First-principles data

| formula | symmetry | system | functional | remark | result |
|---|---|---|---|---|---|
| AuCa2Pd | Amm2 | - | r²SCAN | - | volumetric mass density 6.558 g cm⁻³; avg. NN distance rNN 2.929 Å; lattice constant a 4.428 Å; lattice constant b 4.021 Å; c lattice constant 10.91 Å; average distance from the Pd site to its 9 nearest neighbors 3.017 Å |
| BaAu2P4 | I4/mmm | - | vdW-DF-cx | - | calculated band gap 0.0 eV |
| Ni4Au | C2/m | on the lattice of Pt4Au | PBEsol+SOC | - | magnetization M 0.6 Bohr magnetons per atom |
| Ti6Ru2Zn3Cd | I4mm | - | r2SCAN-L | doubtful: it includes the strain energy of another functional's geometry | ΔH_mix relative to Ti3RuZn2 (P4/mmm) and Ti3RuCd2 (P4/mmm) 30.72 meV/atom |
| Br5GaK4 | I4 | - | PET-MAD-S 1.6 (machine-learned potential) | without LO-TO splitting | highest optical phonon frequency at Γ 128 cm^-1 |
| AgLi2PS3Se | Cm | - | PBEsol | - | volume per atom 20 A^3/atom |
| Tl2SCl6 | Fm-3m | - | PET-OMAD-S (machine-learned potential) | - | GH 9.30 GPa; Young's modulus (Voigt–Reuss–Hill average) 24.09 GPa; c11 28.79 GPa; c12 15.10 GPa; c44 11.41 GPa; νH 0.296 |
| Co2AlSi | Fm-3m | -0.8% biaxial strain in the (110) plane | r²SCAN | - | wavenumber of the lowest-lying optical phonon at the Brillouin zone centre (negative if imaginary) 252.0 cm^-1 |